{"compound": "aqueous cleavage of the Si-N bond of Si(SiH3)(NH2)2-NHSiH3 (a cluster model of silicon-rich nitride) by HF with H3O⁺", "system": "with 3 extra water molecules treated explicitly, 1 mol L⁻¹ preassembled etchant, via an associative pathway", "method": "r²SCAN-D4/SMD//B3LYP-D4", "remark": "this method missed its lab check", "ΔG for forming the fourth intermediate, an adduct, from the isolated reactants at 25 °C [kJ/mol]": -113.7, "G(TS5, Si–N cleavage) − G(separated reactants) at 25 °C [kJ/mol]": -99.9, "G(product complex) − G(separated reactants) at 25 °C [kJ/mol]": -130.7}
{"compound": "bare (0001) face of ruthenium", "system": "reaction HfCl4 → HfCl3* + Cl* at a full inhibitor layer of hexafluoroacetylacetone (enol) (bound by Hhfac → C5HO2F6* + ½ H2; 2.5 per nm²), less one molecule per cell,, supercell area 1.57 nm², p_gas = 10 Pa", "method": "transition-state theory on r²SCAN+rVV10", "remark": "not checked against measurements; with estimated vibrations", "Arrhenius activation energy of the surface reaction starting from the adsorbed state at 250 °C [eV]": 0.48, "log10(ν / s⁻¹) of the reaction out of the adsorbed state at 250 °C": 13.1, "log10 of the rate constant from the adsorbed state in s⁻¹ at 250 °C": 8.5, "log10 of the backward rate constant (s⁻¹) at 250 °C": 10.6, "log10 of the forward turnover frequency in s⁻¹ at 250 °C, neglecting the reverse reaction": 4.1}
{"compound": "Al-terminated L12 Al3Li(100) with a flat, clean surface", "system": "primitive surface cell", "method": "LAK + Boltzmann transport", "remark": "the same calculation in r2SCAN missed its lab check on pure metals", "1 − p, with p the Fuchs specularity parameter (0 for specular reflection)": 0.062, "resistivity size-effect coefficient per surface, Δρ × t, thick-film limit [μΩ cm nm]": 0.97, "fraction of drift momentum lost in electron scattering, 1 - p, before relaxation (0 if specular)": 0.063, "Δρ·d per surface, thick-film limit, p = 0 [μΩ cm nm]": 15.73}
{"compound": "gaseous ReCp(C2Me2)(CO)2", "system": "C2Me2: 2-butyne", "method": "PBE0-D3(BJ)", "shortest center-to-ligand Re-C distance [Å]": 1.891, "max. Re-C bond length (central atom to ligand) [Å]": 2.329, "intrinsic atomic orbital charge on the central Re [e]": 0.69, "Bader partial charge on the Re centre [e]": 1.24}
{"compound": "methyl-functionalized amorphous SiO2 (model of SiOCH) with 2.8 Si-CH3/nm² and 1.4 OH/nm²", "system": "reaction O-H* + HfCl4 → O-HfCl3* + HCl at a full inhibitor layer of butylphosphonic acid (bound by BuPO3H2 + OH* → PC4H10O3* + H2O; 0.7 per nm²), supercell area 1.45 nm², p_gas = 10 Pa", "method": "transition-state theory on optB88-vdW//r²SCAN+rVV10", "remark": "not checked against measurements; one patch of a glass that a learned potential made; the slab may have a lower form; with estimated vibrations", "log10 of the net rate per site in s⁻¹ at 150 °C, ignoring competing reactions": -7.4, "log10 of the net rate per site in s⁻¹ at 250 °C, ignoring competing reactions": -3.5, "log10 of the net rate per site in s⁻¹ at 350 °C, ignoring competing reactions": -1.1}
{"compound": "gas-phase dissociative electron attachment e⁻ + BCl2(NEtMe) → BCl(NEtMe)⁻ + Cl", "method": "CCSD(T)//ωB97X-D3(BJ)", "remark": "not checked against measurements", "thermodynamic threshold (T = 0 K) [eV]": 4.51}
{"compound": "CuAu-I ordered InGaAs2", "space_group": "P-4m2", "system": "Zr on Ga's site, In and Ga in alternate (001) planes (the real alloy is mostly random), charge +1, atom: In with 4 As at 2.62 to 2.65 Å, 4.2 Å from the defect", "method": "r²SCAN ΔSCF", "remark": "such values missed their lab check, which had only other elements; one k-point can split like atoms by about 0.3 eV", "In 3d binding energy shift with respect to the pristine bulk [eV]": 0.25, "initial-state contribution to the In 3d core-level shift relative to the perfect crystal [eV]": 0.26, "screening contribution to the In 3d binding-energy shift with respect to the pristine crystal [eV]": -0.01}
{"compound": "gaseous AsH", "system": "name: arsenic monohydride", "method": "B2GP-PLYP-D3(BJ)//ωB97X-D3(BJ)", "remark": "not checked against measurements", "IE_v [eV]": 9.48, "electron affinity (vertical) [eV]": 0.96, "AEA [eV]": 0.97, "vertical detachment energy of the anion [eV]": 0.97}
{"compound": "polar orthorhombic HfO2", "space_group": "No. 29", "system": "Si atom occupying a Hf lattice site paired with a Si atom occupying a Hf lattice site, charge 0, C1 symmetry, further mode above the host's phonon bands: the only one, largest on an O with 3 Hf and 2 O as neighbours", "method": "r2SCAN", "ω_harm [1/cm]": 830}
{"compound": "oxidation of the Si-Si linkage in SiH2(OH)-SiH2OH (a molecular model of silicon) in aqueous media with H2O2 as the oxidant", "system": "with 3 extra water molecules treated explicitly, 1 mol L⁻¹ etchant, oxidation via a multistep mechanism", "method": "DLPNO-CCSD(T)/CBS//B3LYP-D4 plus ωB97M-V/SMD solvation", "remark": "this method missed its lab check", "ΔG_RC relative to isolated reactants (T = 25 °C) [kJ/mol]": 22.8, "relative free energy ΔG of the adduct IM1 at 25 °C (separated reactants taken as zero) [kJ/mol]": 96.8, "ΔG of the second intermediate vs. separated reactants (adduct, 25 °C) [kJ/mol]": 39.5, "Gibbs energy of the third transition state relative to the separated reactants (2 Si-O bonds form, Si-Si breaks, O-O breaks and 2 H transfers, 25 °C) [kJ/mol]": 82.6, "G(product complex) − G(separated reactants) at 25 °C [kJ/mol]": -567.7}
{"compound": "amorphous WO3 with 4.1 OH per nm² (a model of tungsten's native oxide) versus methylated amorphous SiO2 (a model of SiOCH), with 2.8 Si-CH3 and 1.4 OH per nm²", "system": "initial uptake of bis(ethylcyclopentadienyl)ruthenium after the inhibitor trimethoxy(propyl)silane (100 Pa; a layer with a one-molecule gap in each cell wherever it stays), under 10 Pa of precursor", "method": "transition-state theory on HSE06-D3(BJ)//r²SCAN+rVV10 (no better than guessing on published processes)", "remark": "r2SCAN+rVV10 missed its lab check on sticking probabilities; first steps on ideal surfaces, not a film's selectivity; one patch of a glass that a learned potential made; the slab may have a lower form; this approach missed its lab check on selectivity; uptake on SiOCH may be too high; uptake on oxidised W is rough", "lg of the uptake rate on surface-oxidised W relative to that on SiOCH, at 250 °C": 10.4, "lg of the uptake rate on surface-oxidised W relative to that on SiOCH, at 350 °C": 8.5}
{"compound": "Zr2Al2O7 in the amorphous state", "system": "reaction Al-O + H2O → Al-OH + H-O of one molecule with one Al-O bond, single site chosen for a low-energy product: bond length 1.79 Å, Al under attack bound to 4 O, departing O bound to 2 Al and 1 Zr with angles of 112° and 135° to that bond", "method": "r²SCAN+rVV10", "remark": "this method missed its lab check on reaction energies; a learned potential made the glass; other bonds change too; the search is unsure in glasses with a metal; the molecule falls apart with no barrier; the attacked bond doesn't fully break", "energy of reaction from the separated gas molecule and glass, negative when energetically favored [eV]": -0.86}
{"compound": "CH2NH2(ad) → CH2NH(ad) + H(ad) on β-Mo2N(001) (Mo/N-terminated)", "method": "r²SCAN+rVV10//rev-vdW-DF2", "remark": "the same calculation in rev-vdW-DF2 missed its lab check; the program warned about an electronic state", "transition-state energy relative to the adsorbed reactant [eV]": 1.12}
{"compound": "Cu(111) (clean surface)", "system": "ordered monolayer of the amine C8H19N (R-NH2 → RNH2*, R = octyl), coverage 4.55 molecules nm⁻², 1 per surface cell", "method": "optB88-vdW on rev-vdW-DF2 geometries", "remark": "this kind of calculation missed its lab check; such changes were mostly too negative; noisy by about 0.05 eV", "work function change upon coating [eV]": -2.76}
{"compound": "gas-phase dissociation SnCl3(OSiMe3) → SnCl2(OSiMe3) + Cl", "method": "r²SCAN-D4//ωB97X-D3(BJ)", "remark": "not checked against measurements", "bond dissociation energy at 0 K [eV]": 3.53}
{"compound": "SiCl2CH3* → CH3* + SiCl2* on Si-terminated IrSi(011) (b < a < c)", "method": "rev-vdW-DF2", "remark": "not checked against measurements", "Δ_rE for separately adsorbed species [eV]": -0.40}
{"compound": "breaking of the Zr-O bond by HCl(aq) in zirconium silicate modeled as the cluster Zr(OH)3-OSi(OH)3", "system": "pathway with the new ligand coordinating to the metal first, 3 additional explicit waters, preformed etchant complex at 1 mol/L", "method": "PBE0-D3(BJ)/SMD//B3LYP-D4", "remark": "this method missed its lab check; includes the metal's uptake of water; the metal may hold too few waters; forms with a further bridge, which can be much lower, were left out", "ΔG_RC relative to isolated reactants (T = 25 °C) [kJ/mol]": -64.0, "first transition-state free energy referenced to the reactants at infinite separation (zirconium–chlorine bond formation, 25 °C) [kJ/mol]": -31.2, "relative free energy ΔG of IM1 at 25 °C (bond still intact, new ligand other than water at the metal centre, separated reactants taken as zero) [kJ/mol]": -59.7, "free energy of the hydrogen-transfer transition state TS2 with respect to the isolated reactants at 25 °C [kJ/mol]": -25.6, "ΔG of the second intermediate vs. separated reactants (bond intact, new ligand other than H2O on the metal, 25 °C) [kJ/mol]": -22.7, "G(product complex) − G(separated reactants) at 25 °C [kJ/mol]": -35.4}
{"compound": "Si + Lu system (two neutral atoms in free space)", "system": "lowest-energy electronic solution found, classical scattering integral over the repulsive part of the pair potential, energy as E_CM", "method": "scalar-relativistic MP2", "remark": "not checked against measurements", "diffusion cross-section Q⁽¹⁾ at E = 100 eV [Å²]": 3.92, "diffusion cross-section Q⁽¹⁾ at E = 300 eV [Å²]": 2.38, "diffusion cross-section Q⁽¹⁾ at E = 1000 eV [Å²]": 1.22}
{"compound": "gas-phase reaction HfCl2(NH2)2 → HfCl2(NH2) + NH2", "method": "r²SCAN-D4//PBE0-D3(BJ)", "remark": "not checked against measurements", "bond dissociation enthalpy at 298 K [kJ/mol]": 425.3}
{"compound": "Ti in place of one Rh atom 4.0 Å below the Rh(110) surface", "method": "r²SCAN+rVV10 on rescaled rev-vdW-DF2 geometries", "remark": "the same calculation in rev-vdW-DF2 missed its lab check on pure metals", "substitutional formation energy E_form (Ti supplied by solid titanium, Rh removed to solid rhodium) [eV]": -2.75, "ΔE_seg (this site minus the equivalent site at 5.2 Å depth) [eV]": -0.10}
{"compound": "Mo(CO)⁻ + NH3⁺ ion-pair channel of gas-phase Mo(CO)(NH3) under electron impact", "method": "CCSD(T)//ωB97X-D3(BJ)", "remark": "not checked against measurements; a ground state's spin is unsure", "thermodynamic threshold (T = 0 K) [eV]": 10.29}
{"compound": "Si–N bond-breaking reaction between HF and Si(OH)F2-NHSiH3 (silicon nitride in the cluster approximation) under aqueous conditions", "system": "microsolvated by 3 extra waters, 1 mol/L etchant, associative route", "method": "B3LYP-D4/C-PCM", "remark": "this method missed its lab check; ωB97M-V's Si-N barriers are far below those from measured etch rates", "Gibbs free energy increase at 25 °C between the two points that define the ωB97M-V barrier [kJ/mol]": 37.1}
{"compound": "dissociative ionization of gas-phase MoBr2 by electron impact to give MoBr⁺ + Br + 2e⁻", "method": "B2GP-PLYP-D3(BJ)//ωB97X-D3(BJ)", "remark": "not checked against measurements", "thermodynamic threshold (T = 0 K) [eV]": 11.34}
{"compound": "gas-phase reaction GaH2(iBu) → GaH + isobutane", "method": "transition-state theory on PBE0-D3(BJ)", "remark": "not checked against measurements", "decadic logarithm of k∞ in s⁻¹ at a temperature of 200 °C": -14.7, "decadic logarithm of k∞ in s⁻¹ at a temperature of 300 °C": -9.7, "decadic logarithm of k∞ in s⁻¹ at a temperature of 400 °C": -6.3}